First-principles data

GFN1-xTB (tight binding) run on Ag9Li (Pmmm) (remark: without LO-TO splitting) finished: highest optical phonon frequency at Γ = 210 1/cm
hybrid DFT (HSE06) run on Mg6 O8 Ti1 (Fm-3m, No. 225) (remark: without LO-TO splitting) finished: highest optical phonon frequency at Γ = 685 1/cm
SevenNet-0 (machine-learned potential) run on ordered HgSe0.375Te0.625 (P3m1, No. 156) (remark: without LO-TO splitting) finished: highest optical phonon frequency at Γ = 146 1/cm
DFT (LDA) run on RhTeBr (P3m1) (remark: without LO-TO splitting) finished: highest optical phonon frequency at Γ = 250 1/cm